A 2D sheet of BiSF (Pnma, No. 62) (2 layers) was studied in rVV10, where its hole mass (harmonic mean over directions) equals 2.006 m_e.